Computed values

- AgCdAlTe3 (Cm): PET-OMat-S+D3(BJ) (machine-learned potential) formation energy from the elements -0.28 eV per atom
- TiZr3Mo2C3 (P3m1): revTPSS (remark: doubtful: it includes the strain energy of another functional's geometry) formation energy from the elements -0.50 eV per atom
- MoCuPt (I4mm): PET-OMAD-S (machine-learned potential) formation energy from the elements -0.10 eV per atom
- P2Se3 (P-3m1): r2SCAN-L (remark: doubtful: it includes the strain energy of another functional's geometry) formation energy from the elements 0.13 eV per atom
- BaLu3 (P4/mmm): BEEF-vdW formation energy from the elements 0.20 eV per atom
- Ta2GaC (R3m): OFR2 formation energy from the elements -0.57 eV per atom
- RbCo2P2 (I4/mmm): BLYP formation energy from the elements -0.59 eV per atom
- CdSnS2 (P4/mmm): DFT-HSE06 (remark: doubtful: it includes the strain energy of another functional's geometry) formation energy from the elements -0.46 eV per atom
- Ca2PN3 (Cmc2_1): WC (remark: doubtful: it includes the strain energy of another functional's geometry) formation energy from the elements -1.13 eV per atom
- TiRh2Al3 (P4/mmm): rSCAN formation energy from the elements -0.91 eV per atom
- La3Y2LuSe3S3 (Cm): DFT-r2SCAN formation energy from the elements -2.24 eV per atom
- Ti3SSe3Te2 (P3m1): DFT (LDA) (remark: doubtful: it includes the strain energy of another functional's geometry) formation energy from the elements -1.05 eV per atom